At the PBE level, the MgO₂Zn(110) surface in P4/mmm (8.4 Å slab) (remark: doubtful: it includes the strain energy of another functional's geometry) shows a surface energy σ of 0.55 J/m².
According to LDA, the Pt₂Si₃(0001) surface in P6₃/mmc (18.1 Å slab) (remark: doubtful: it includes the strain energy of another functional's geometry) has a surface energy σ of 1.37 J/m².
At the PBE level, the (0001) surface of trigonal Te in P3121 (7.9 Å film) (remark: doubtful: it includes the strain energy of another functional's geometry) shows a surface energy σ of 0.61 J/m².
At the CHGNet 0.3.0 (machine-learned potential) level, the AsCr(100) surface in Pnma (11.2 Å slab) (remark: doubtful: the cells may differ in a second way, such as a distortion that only some of them made, so their differences needn't come from the stated change) shows a surface energy σ of 1.13 J/m².